DFT results

At the GGA-PBE level, Fe₅Sc₃O₁₂ (P1) shows a density of 4.61 g cm⁻³, an energy relative to competing phases of 86 meV/atom and an E_coh of 5.76 eV atom⁻¹. At the PBEsol, fully quasi-harmonic level, CsTlO₂ (R3̄m) shows an average linear CTE at 300 K from full quasi-harmonic PBEsol calculations of 20.7 ×10⁻⁶ K⁻¹. According to GGA-PBE, LaIr₃Si₂ (P6/mmm) has a B_0 of 197 GPa. According to GGA-PBE, Mg₃Re₂B₁₀ (Cmmm) has a volume per atom of 8.9 Å3/atom. According to r²SCAN, KCl₃ (Pccm) has a formation energy per atom of -1.17 eV atom⁻¹. According to r²SCAN, Ba₃ZnS₄ (I4̄3m) has a density of 4.71 g cm⁻³, an energy relative to competing phases of 167 meV/atom and an E_coh of 4.34 eV atom⁻¹. According to r²SCAN+U, KCoSnO₄ (P2/m) has a density of 4.72 g cm⁻³ and an energy relative to competing phases of 22 meV/atom. According to r²SCAN+rVV10, Cd₃In₂S₆ (P3m1) has a density of 4.70 g cm⁻³, an energy relative to competing phases of 87 meV/atom and an E_coh of 3.24 eV atom⁻¹. According to G0W0 with spin-orbit coupling, elpasolite Cs2NaYBr6 (Fm-3m) has a calculated band-gap energy of 7.05 eV. According to GGA-PBE, FeCr3S6 (R-3) has a density of 4.21 g cm⁻³, an energy relative to competing phases of 42 meV/atom and an E_coh of 4.20 eV atom⁻¹. Measurements on ThOF2 (phase not stated) find a formation enthalpy of -1665.2 kJ/mol (298 K). According to r²SCAN, ThOF2 (P63/mmc) has a formation energy per atom of -4.36 eV atom⁻¹. At the GGA-PBE level, Hf2Ir2Au (P4/mbm) shows a volume per atom of 18.4 Å3/atom. According to r²SCAN, LiZrPtZn (F4̄3m) has a volume per atom of 15.8 Å3/atom. According to r²SCAN, RuPO₄ (Cmcm) has a maximum on-site magnetic moment of 0.60 μ_B, a net magnetization of 0.00 T and a magnetic energy difference ΔE = E_other − E_FM (lowest-energy other order) of -6 meV per magnetic atom. At the r²SCAN level, EuPdPt (Imma) shows a formation energy per atom of -0.91 eV atom⁻¹. According to r²SCAN+U, KFePdF₆ (P4/nmm) has a calculated band-gap energy of 2.08 eV. According to r²SCAN, LiLaReO₅ (C2/c) has a maximum on-site magnetic moment of 0.34 μ_B, a net magnetization of 0.00 T and a magnetic energy difference ΔE = E_other − E_FM (lowest-energy other order) of -36 meV per magnetic atom. According to r²SCAN, Sc2Os5B4 (Pbam) has a density of 13.90 g cm⁻³, an energy relative to competing phases of 11 meV/atom, an E_coh of 7.20 eV atom⁻¹ and a total DOS at the Fermi energy of 0.15 per eV per atom. At the r²SCAN+rVV10 level, vacancy-ordered double perovskite Cs₂RhCl₆ shows a formation energy per atom of -1.57 eV atom⁻¹. At the r²SCAN level, TaCoB (Pnma) (spin-unpolarized) shows a volume per atom of 10.7 Å3/atom. At the GGA-PBE level, VWMn2 (Fm-3m) shows a net magnetic moment μ of 0.00 μ_B/atom. At the LDA level, ZrVFe₄Sn₂ (P4/mmm) shows a density of 9.37 g cm⁻³ and a total DOS at the Fermi energy of 0.52 per eV per atom. At the r²SCAN level, AgZnF₅ (P1̄) shows a net magnetic moment μ of 0.00 μ_B/atom. According to r²SCAN, TlAg₃O₃ (C2/c) has a volume per atom of 15.5 Å3/atom. At the r²SCAN level, LiCrMnGe (F-43m) shows a maximum on-site magnetic moment of 3.49 μ_B, a net magnetization of 0.03 T and an absolute spin polarisation at the Fermi level of 68 %. At the r²SCAN level, Ni2CoAlSe4 (P1) shows a formation energy per atom of -0.47 eV atom⁻¹. According to GGA-PBE, Cu₂B₃PS₄ (I4̄m2) has a net magnetic moment μ of 0.00 μ_B/atom. At the r²SCAN+U level, NaTi₂VO₆ (C2/m) (element: Na) shows a mean Na extraction potential from full to zero Na content of 2.29 V. According to LDA, CrCoRu2P2 (Pmn21) has a volume per atom of 11.4 Å3/atom. According to r²SCAN fit to orders, mean field, RbMnBr₃ (Pm3̄m) (transition: Néel) has a mean-field Néel temperature T_N from energy mapping of 209 K. At the r²SCAN+rVV10 level, CsBiSe₂ (P2₁/c) shows a density of 5.69 g cm⁻³ and an E_coh of 3.07 eV atom⁻¹. Experiment gives Cu2Se (Fm-3m) a density of 6.836 g/cm³ (berzelianite). According to HSE, cubic Cu₂Se has a density of 6.91 g cm⁻³ and an energy relative to competing phases of 16 meV/atom.